First-principles data

[GGA-PBEsol] ZrMoC (space group P31m): density of states N(E) averaged over approximately EF ± 0.2 eV = 0.619 states/eV per atom